## SiN:H (Si-rich, amorphous, H content 13 at.%, model Si52N56H16), reaction Si-N + H2 → Si-H + H-N of one molecule with one Si-N bond, attack on Si with 2 N and 2 Si neighbours at one 1.79 Å bond chosen for a low-lying transition state, the departing N joined to 3 Si at 112° and 115° to the bond
r2SCAN+rVV10 results
remark: not checked against measurements; the glass is a bond-switching model
energy of the unreacted molecule adjacent to the bond vs. the isolated molecule and guest-free glass: 0.23 eV